rhombohedral CsCuF₆ (space group R3̄) | PET-MAD-S 1.6 (machine-learned potential) | B_0 12 GPa
YPo (space group P63/mmc) | N12 | B_0 55 GPa
tetragonal TiPdAu (space group I4mm), -3% uniaxial strain along [110] | PBEsol | D(E) averaged from about 0.2 eV below to about 0.2 eV above E_F 0.508 states/eV per atom | mean Fermi speed 3.710 10⁵ m/s | E(ε) − E(0) 12.48 meV/atom | uniaxial stress (tension positive) -8.166 GPa
monoclinic Cu₄AlInS₆ (space group Cm), -1% uniaxial strain along [001] | r2SCAN | D(E) averaged from about 0.4 eV below to about 0.4 eV above E_F 0.516 states/eV per atom | E(ε) − E(0) 0.449 meV/atom | uniaxial stress (tension positive) -0.778 GPa